Simulation summary

| crystal | space group | case | functional | remark | result |
|---|---|---|---|---|---|
| hexagonal HfTi3AlN3 | P-6m2 | -2% axial strain in the [11-20] direction | PET-OMat-S (machine-learned potential) | - | volume 12 A^3/atom |
| tetragonal SrAgSCl | P4/nmm | - | LAK | - | electron effective mass m* 0.36 mₑ |
| tetragonal Sr2HfZrO6 | P4/mmm | - | DFT-PBEsol | - | lowest optical phonon frequency at Γ (imaginary shown as negative) -62.99 cm^-1; mean high-frequency relative permittivity 4.535; n_avg (long-wavelength limit, mean over directions) 2.130; optical birefringence (extraordinary minus ordinary) -0.001 |
| cubic Li3TaSe2Te2 | F-43m | - | DFT-PBE | doubtful | m_h* (harmonic average over directions) 1.285 mₑ |
| Ga4AsSb3 | Amm2 | - | PBEsol+D3 | - | volume 27 A^3/atom |
| orthorhombic Ti5FeSn2 | Amm2 | at 15 gigapascals | rVV10 | - | magnetization M 0.1 μB per atom |
| hexagonal Hf5GaSn3 | P63/mcm | -1.5% axial strain in the [1-100] direction | DFT-PBEsol | - | DOS within ~0.4 eV of E_F 0.550 states/eV per atom; ΔE vs. the undeformed cell 3.027 meV/atom; uniaxial stress (tension positive) -3.199 GPa |
| Y3In2Al2GaN8 | Cm | -1.2% uniaxial strain along [100] | PBE0+D3(BJ) | - | theoretical lowest direct band-gap energy E_dir 3.265 eV |
| tetragonal Pt2Ag2AlAs | P4mm | under biaxial strain of +1% in the (100) plane, other dimensions fixed | revPBE | - | DOS within ~0.2 eV of E_F 0.552 states/eV per atom |
| monoclinic BaFe2Al2O7 | C2/c | - | PBE+U | - | formation energy from the elements -2.7 eV per atom |
| orthorhombic Ag2CrO4 | Cmcm | - | DFT-PBEsol | - | m_h* (harmonic average over directions) 1.124 mₑ |
| Hf3TiNb2N6 | P-3m1 | - | PET-OMat-S (machine-learned potential) | - | lowest optical phonon frequency at Γ (imaginary shown as negative) 71.95 cm^-1 |
| monoclinic GeSiO4 | C2 | - | rSCAN | - | electron effective mass m* 0.61 mₑ |
| SnReS2Se2 | P3m1 | +0.5% biaxial strain in the (0001) plane | PBE+D3(BJ) | - | volume 21 A^3/atom |
| Fe2Pt2Cu3 | I4/mmm | on the lattice of Fe2Pt2Ni3 | DFT-PBEsol | - | magnetization M 0.8 μB per atom |
| trigonal IrCo2 | P-3m1 | +1.2% axial strain in the [0001] direction | DFT-PBEsol | not the ground state | volume 12 A^3/atom |